According to r2SCAN+rVV10, glassy GeTeSe (atomic ratio Ge:Te:Se = 14:78:8) (remark: a learned potential made the glass; this method failed its lab check; its conductivities tend to be low) has an Allen–Feldman thermal conductivity κAF at T = 100 K of 0.122 W/(m·K), an Allen–Feldman thermal conductivity κAF at T = 150 K of 0.126 W/(m·K), an Allen–Feldman thermal conductivity κAF at T = 200 K of 0.127 W/(m·K), an Allen–Feldman thermal conductivity κAF at T = 250 K of 0.128 W/(m·K), an Allen–Feldman thermal conductivity κAF at T = 400 K of 0.129 W/(m·K) and an Allen–Feldman thermal conductivity κAF at T = 500 K of 0.129 W/(m·K). At the r2SCAN+rVV10 level, glassy Sn–In–Si–O (27.3 at.% Sn, 4.8 at.% In, 2 at.% Si and 65.9 at.% O) (remark: a learned potential made the glass) shows an electronic dielectric constant of 4.20 and an ε_static of 14.7.